SnHfSr2O6 (I4/m) / DFT (PBE) / lattice constant a 5.771 Å / lattice constant c 8.311 Å / density 6.822 g/cm³ / mean distance to the nearest neighbour 2.190 Å / shortest distance between two atoms 2.077 Å